DFT results

Sc2WO6 (P42/mnm)
functional: r²SCAN
phononic thermal conductivity κph parallel to the crystallographic a axis at room temperature from the BTE at the r2SCAN level: 10.42 W/m·K
b-axis lattice thermal conductivity at room temperature from the Boltzmann transport equation with r2SCAN: 10.42 W/m·K
c-axis phonon thermal conductivity κph at room temperature (Boltzmann transport equation, r²SCAN meta-GGA): 9.51 W/m·K
mean free path above which phonons carry half of the heat at room temperature (Boltzmann transport, r²SCAN): 54.5 nm
Tr(κL)/3 of the isotopically pure material at room temperature (BTE, r2SCAN functional): 10.16 W/m·K
relative weight of four-phonon processes in the scattering of heat-conducting phonons at room temperature (r2SCAN Boltzmann transport): 7.4 %